Calculated properties

In experiments on undoped SiSe2 (phase not stated), the band gap is 2.4 eV.
Task: estimate the HSE06+D3 result for Te$_{Se}$ (site 3 of 4) in silicon diselenide (#14) (1 out of 32) (remark: doubtful: the cell isn't fully relaxed).
Answer: calculated largest eigenvalue gap in the neighborhood of the Fermi level 3.210 eV and calculated energy gap between occupied and unoccupied states 3.210 eV

Q: What does HISS give for ordered Mg$_{0.2}$Hg$_{0.8}$Te(010) (#160) (9.2 Å slab)?
A: The E$_{vac}$ − E$_{VBM}$ is 5.74 eV.

Q: What does r2SCAN meta-GGA give for PtNiZn$_{3}$(001) (#15) (4.3 Å slab)?
A: The specific surface energy is 1.32 J/m².

Task: estimate the MVS result for Hf$_{3}$Se(110) (#82) (15.3 Å slab).
Answer: WF 3.20 eV

Task: estimate the DFT-LDA result for V$_{3}$Mo(001) (#63) (4.3 Å slab).
Answer: density of states within about 0.2 eV of the Fermi energy 1.598 states/eV per atom

Task: estimate the HSE06 hybrid DFT result for Pd$_{4}$Au$_{3}$Sn$_{2}$(010) (#12) (6.2 Å slab).
Answer: calculated bandgap energy 0.00 eV

Task: estimate the DFT (PBEsol) result for Mn3ReO6 (P21/c) (remark: not the ground state; doubtful).
Answer: bulk modulus B 181 GPa

Q: What does DFT (PBEsol) give for Mo substituting for In in YInO3 (P63cm) (1 in 6)?
A: The energy of substitution is 1.09 eV.

Q: What does r2SCAN+SOC give for hexagonal potassium bismuthide(0001) (#194) (16.3 Å slab) (remark: doubtful: it includes the strain energy of another functional's geometry)?
A: The specific surface energy is 0.20 J/m².

Task: estimate the r2SCAN meta-GGA result for MgCd$_{3}$STe$_{3}$(11$\bar{2}$0) (#160) (6.7 Å slab).
Answer: E$_{vac}$ − E$_{VBM}$ 5.74 eV

Q: What does r2SCAN meta-GGA give for Mn$_{Ni}$ (site 1 of 2) in HfMoNi$_{6}$ (#187) (1 out of 18)?
A: The density of states within about 0.4 eV of the Fermi energy is 0.740 states/eV per atom.

Task: estimate the r2SCAN meta-GGA result for InGaAl2P2Sb2 (Cm).
Answer: electron effective mass m* 0.22 m_e

Q: What does SOGGA give for CaScPt$_{2}$Al (#119)?
A: The density of states within about 0.4 eV of the Fermi energy is 0.556 states/eV per atom.

Q: What does HSE06 hybrid DFT give for a neutral Cr-on-Cu antisite in Cu2Cr3SbSe8 (R-3m) (28-atom cell)?
A: The M$_{tot}$ per cell is 20.92 μB and the highest spin magnetic moment among all atomic sites is 3.515 μB.

Task: estimate the DFT-LDA result for Cu$_{6}$Zn$_{5}$Ge(001) (#10) (19.1 Å slab).
Answer: density of states within about 0.2 eV of the Fermi energy 0.289 states/eV per atom

Task: estimate the HSEsol result for BaSrCdAs$_{2}$(100) (#36) (4.5 Å slab).
Answer: calculated bandgap energy 1.40 eV

Task: estimate the vdW-DF-cx result for MgZrPdZn(110) (#216) (18.3 Å slab).
Answer: calculated bandgap energy 0.00 eV

Task: estimate the DFT (PBEsol) result for Y$_{5}$Pd$_{4}$Ga (#123).
Answer: bulk modulus B 93 GPa

Task: estimate the DFT-LDA result for barium fluorosilicate(110) (#225) (15.1 Å slab).
Answer: E$_{vac}$ − E$_{CBM}$ 2.54 eV

Q: What does EV93 give for ordered AlAs$_{0.25}$Sb$_{0.75}$(11$\bar{2}$0) (#156) (6.4 Å slab)?
A: The E$_{vac}$ − E$_{VBM}$ is 4.82 eV.

Task: estimate the HSE06 hybrid DFT result for LiGeBiTe$_{3}$(11$\bar{2}$0) (#156) (8.5 Å slab).
Answer: specific surface energy 0.20 J/m²

Task: estimate the r2SCAN+D3(BJ) result for neutral V$_{Mo}$ (site 2 of 2) in Ta$_{2}$Mo$_{2}$S$_{7}$Te (#156) (36-atom simulation cell).
Answer: density of states within about 0.4 eV of the Fermi energy 0.420 states/eV per atom

Q: What does r2SCAN meta-GGA give for Cd$_{Ta}$ (site 2 of 2) in SrTa$_{4}$O$_{11}$ (#182) (1 out of 8)?
A: The energy of substitution is 12.03 eV.

Q: What does r2SCAN meta-GGA give for CaCuBi(10$\bar{1}$0) (#186) (15.9 Å slab) (remark: doubtful: the gap is so narrow that the bands may be crossed or inverted)?
A: The calculated min. direct gap is 0.058 eV.

Task: estimate the SevenNet-l3i5 (machine-learned potential) result for the (100) surface plane of samarium nickel antimonide SmNi2Sb2 (P4/nmm, tetragonal) (slab thickness = 4.4 Å) (remark: not the ground state).
Answer: specific surface energy 0.63 J/m²

Q: What does DFT (PBEsol) give for Zn substituting for Ni in CoNi2Sn4 (R-3m) (1 in 8)?
A: The lattice parameter a is 4.083 Å, the lattice parameter c is 26.44 Å, the average distance from the dopant site to its 8 nearest neighbors is 2.728 Å and the relative change in volume per atom is 1.651 %.

Task: estimate the DFT-LDA result for Ni$_{5}$Al(001) (#59) (9.9 Å slab).
Answer: density of states within about 0.2 eV of the Fermi energy 1.391 states/eV per atom, spin polarization around the Fermi energy -45.22 % and highest spin magnetic moment among all atomic sites 0.482 μB

Task: estimate the DFT (PBEsol) result for S substituting for N (site 1 of 5) in InAl5N5As (P3m1) (1 in 15).
Answer: energy of substitution 1.83 eV

Q: What does DFT (PBEsol) give for a (100)-oriented surface of dittmarite-type KH2NiPO5 (slab thickness = 5.5 Å)?
A: The specific surface energy is 0.43 J/m².

Q: What does BEEF-vdW give for Cu substituting for Mg (next to 1 S and 3 Se) in MgCdSSe (Cm) (1 in 8) (remark: doubtful: it includes the strain energy of another functional's geometry)?
A: The energy of substitution is 2.95 eV.

Task: estimate the r2SCAN meta-GGA result for neutral Mg$_{Au}$ in Mg$_{2}$AuAg (#123) (32-atom simulation cell).
Answer: mean radial displacement of the defect's first coordination shell (positive outward) 0.112 Å and maximum host-atom displacement 0.168 Å

Task: estimate the rVV10 result for neutral V$_{Se}$ (site 2 of 5) in Zr$_{4}$SnSe$_{5}$Te$_{5}$ (#156) (45-atom cell, chemical potentials of the pure elements).
Answer: defect formation energy 2.98 eV